Simulation summary

| Crystal | Space group | Case | Method | Remark | Result |
|---|---|---|---|---|---|
| bcc Ta | - | - | LAK | - | density of electronic states g(E) within roughly 0.2 eV on either side of the Fermi level 1.213 states/eV per atom; average Fermi velocity 6.156 10⁵ m/s |
| B₄Cr₃ | Immm, No. 71 | -2.4% axial strain along [001] at fixed cross-section | PBEsol | - | density of electronic states g(E) within roughly 0.2 eV on either side of the Fermi level 0.648 states/eV per atom; elastic strain energy 9.729 meV per atom; longitudinal stress in uniaxial tension (+) or compression (−) -16.92 GPa |
| CrPt₆Y | P4/mmm, No. 123 | - | HSE06 | - | density of electronic states g(E) within roughly 0.2 eV on either side of the Fermi level 0.603 states/eV per atom; spin polarization around the Fermi energy 38.48 %; max. atomic spin moment ms 3.366 Bohr magnetons |
| NiW | Pm3̄m, No. 221 | constrained to the NiMn lattice | PBEsol+SOC | - | density of electronic states g(E) within roughly 0.2 eV on either side of the Fermi level 1.186 states/eV per atom; max. atomic spin moment ms 0.000 Bohr magnetons |
| V2CSb | P63/mmc | on the lattice of Ti2CSb | PBEsol | - | density of electronic states g(E) within roughly 0.2 eV on either side of the Fermi level 0.973 states/eV per atom; C11 184.1 GPa; C12 89.09 GPa; C13 26.21 GPa; C33 121.5 GPa; C44 -18.67 GPa |
| Hf₂S₄Se₂Ta | Cm, No. 8 | constrained to the Hf₂VS₄Se₂ lattice | rev-vdW-DF2 | - | density of electronic states g(E) within roughly 0.2 eV on either side of the Fermi level 0.304 states/eV per atom |
| Au3CoIn2 | P3m1 | - | HSE06 | - | density of electronic states g(E) within roughly 0.2 eV on either side of the Fermi level 0.292 states/eV per atom; spin polarization around the Fermi energy -5.48 %; max. atomic spin moment ms 1.908 Bohr magnetons |
| TiPtGe | P4/nmm | +2.25% biaxial strain in the (001) plane, other dimensions held | HSE06 | - | density of electronic states g(E) within roughly 0.2 eV on either side of the Fermi level 0.250 states/eV per atom |
| MoSiC2 | P-4m2 | at 7.5 GPa | TPSS | - | density of electronic states g(E) within roughly 0.2 eV on either side of the Fermi level 0.706 states/eV per atom; average Fermi velocity 3.786 10⁵ m/s |
| CrSb₂Ti₆ | Amm2, No. 38 | -1% [001] uniaxial strain | WC | - | density of electronic states g(E) within roughly 0.2 eV on either side of the Fermi level 1.055 states/eV per atom |
| In₅Ni₂Zr | I4/mmm, No. 139 | under biaxial strain of +1.5% in the (001) plane, other dimensions fixed | AM05 | - | density of electronic states g(E) within roughly 0.2 eV on either side of the Fermi level 0.385 states/eV per atom; elastic strain energy 6.431 meV per atom; mean in-plane stress σ∥ (positive = tensile) 3.380 GPa |
| CrN₄RuTi₂ | P3m1, No. 156 | - | rMS-RPBEl | - | density of electronic states g(E) within roughly 0.2 eV on either side of the Fermi level 0.585 states/eV per atom |
| AuRuTi₄ | P4/mmm, No. 123 | +3.6% [001] uniaxial strain | LDA | - | density of electronic states g(E) within roughly 0.2 eV on either side of the Fermi level 0.587 states/eV per atom; longitudinal stress in uniaxial tension (+) or compression (−) 4.221 GPa |
| CoNi₄Pt | C2/m, No. 12 | - | PBEsol | - | density of electronic states g(E) within roughly 0.2 eV on either side of the Fermi level 1.225 states/eV per atom; spin polarization around the Fermi energy -71.97 %; max. atomic spin moment ms 1.783 Bohr magnetons |
| Al₅Bi₃P₂ | Imm2, No. 44 | - | WC | - | density of electronic states g(E) within roughly 0.2 eV on either side of the Fermi level 0.028 states/eV per atom |
| MnTe₄Ti | P3̄m1, No. 164 | under biaxial strain of +3% in the (0001) plane, other dimensions fixed | rev-vdW-DF2 | - | density of electronic states g(E) within roughly 0.2 eV on either side of the Fermi level 0.670 states/eV per atom; spin polarization around the Fermi energy -19.22 %; max. atomic spin moment ms 2.972 Bohr magnetons; MCA energy (positive for easy-axis anisotropy) 0.265 meV per atom; MCA energy density (+ easy axis, − easy plane) 1.556 MJ/m³; mL (most magnetic element) 0.077 Bohr magnetons |
| OTi₂ | P4₂/mnm, No. 136 | - | WC | - | density of electronic states g(E) within roughly 0.2 eV on either side of the Fermi level 0.648 states/eV per atom |
| ε-NTi₂ | P4₂/mnm, No. 136 | ε_biax = -1.2% in the (110) plane | r2SCAN | - | density of electronic states g(E) within roughly 0.2 eV on either side of the Fermi level 0.444 states/eV per atom; elastic strain energy 5.785 meV per atom; mean in-plane stress σ∥ (positive = tensile) -6.198 GPa |
| Rh₂Ta | Cmcm, No. 63 | - | BLYP | - | density of electronic states g(E) within roughly 0.2 eV on either side of the Fermi level 0.681 states/eV per atom |
| IrMnPtTi | Pmmm, No. 47 | constrained to the TiMnCoPt lattice | r2SCAN | doubtful: it relaxed to a cell whose proportions differ from the given one's by over 8% | density of electronic states g(E) within roughly 0.2 eV on either side of the Fermi level 0.436 states/eV per atom; average Fermi velocity 4.524 10⁵ m/s; spin polarization around the Fermi energy -60.77 %; max. atomic spin moment ms 3.757 Bohr magnetons; mL (most magnetic element) 0.023 Bohr magnetons |
| BaGePRu₂ | I4mm, No. 107 | - | rSCAN | - | density of electronic states g(E) within roughly 0.2 eV on either side of the Fermi level 0.430 states/eV per atom |
| Ba₂SSeTe₂Ti | Immm, No. 71 | constrained to the Ba₂ZrSTe₂Se lattice | r2SCAN | - | density of electronic states g(E) within roughly 0.2 eV on either side of the Fermi level 0.199 states/eV per atom |
| LaNi2In | Pmma | - | PBEsol | - | density of electronic states g(E) within roughly 0.2 eV on either side of the Fermi level 0.551 states/eV per atom |
| HfScZr₆ | P6̄m2, No. 187 | - | LDA | - | density of electronic states g(E) within roughly 0.2 eV on either side of the Fermi level 0.774 states/eV per atom |
| CoPdV₆ | Pm3̄, No. 200 | - | HSE06 | - | density of electronic states g(E) within roughly 0.2 eV on either side of the Fermi level 0.781 states/eV per atom |
| B19 IrW | Pmma, No. 51 | - | BEEF-vdW | - | density of electronic states g(E) within roughly 0.2 eV on either side of the Fermi level 0.654 states/eV per atom; average Fermi velocity 5.256 10⁵ m/s |
| ErIrSi₃ | I4mm, No. 107 | +1.6% [001] uniaxial strain | PBEsol+SOC | - | density of electronic states g(E) within roughly 0.2 eV on either side of the Fermi level 1.360 states/eV per atom; max. atomic spin moment ms 2.349 Bohr magnetons; highest atom-resolved orbital moment mL in absolute value 3.586 Bohr magnetons |
| BiNa₂Se₆Ta | R3̄, No. 148 | - | LDA | doubtful | density of electronic states g(E) within roughly 0.2 eV on either side of the Fermi level 0.571 states/eV per atom |
| BaBi₂Sn | Cmcm, No. 63 | - | HSE06 | doubtful | density of electronic states g(E) within roughly 0.2 eV on either side of the Fermi level 0.331 states/eV per atom |
| CoFe₃MnNi | P4mm, No. 99 | - | PBEsol | - | density of electronic states g(E) within roughly 0.2 eV on either side of the Fermi level 1.356 states/eV per atom; spin polarization around the Fermi energy -26.32 %; max. atomic spin moment ms 2.680 Bohr magnetons |
| Mn5Zn | Cmmm | on the lattice of Mn5Al | r2SCAN | doubtful | density of electronic states g(E) within roughly 0.2 eV on either side of the Fermi level 0.853 states/eV per atom; spin polarization around the Fermi energy 4.48 %; max. atomic spin moment ms 3.024 Bohr magnetons |
| Be₂Hf | P6/mmm, No. 191 | +1.5% [112̄0] uniaxial strain | PBEsol | - | density of electronic states g(E) within roughly 0.2 eV on either side of the Fermi level 0.550 states/eV per atom; average Fermi velocity 4.786 10⁵ m/s; elastic strain energy 2.002 meV per atom; longitudinal stress in uniaxial tension (+) or compression (−) 3.382 GPa |